First-principles data

[r2SCAN] luzonite Ga3AlAs4, Nb_{Al} defect, ordered phase of the alloy: distance from the Nb atom to its nearest neighbour, As (charge +2) = 2.50 Å, displacement of the Nb atom from the lattice site (charge +2) = 0.03 Å, distance from the Nb atom to its nearest neighbour, As (charge +1) = 2.53 Å, displacement of the Nb atom from the lattice site (charge +1) = 0.02 Å, distance from the Nb atom to its nearest neighbour, As (charge 0) = 2.55 Å, displacement of the Nb atom from the lattice site (charge 0) = 0.01 Å